Simulation summary

compound; symmetry; case; functional; remark; result
4H-SiC; -; C-F pair (C(Si)–F(C)), hk pair with h on the Si sublattice and k on the C sublattice, net magnetic moment 1 μB when the charge is +2 and 0 μB when it is +1; r2SCAN + one-dimensional multiphonon theory with HSE06 coupling; "may be a broken-symmetry spin state; one vibration describes it poorly; other routes probably dominate; such values missed their lab check badly, and real capture can be far faster"; direct multiphonon capture cross-section at 300 K (hole capture at charge +1) 3.6e-22 cm²
monoclinic HfO2; P21/c; Nb on Hf's site next to Si on Hf's site, net spin 1 μB at charge 0 and 2 μB at charge -1, in a metastable form at charge 0; HISS + one-dimensional multiphonon theory with HSE06 coupling; such values missed their lab check badly, and real capture can be far faster; direct multiphonon capture cross-section at 300 K (electron capture at charge 0) 9.9e-17 cm²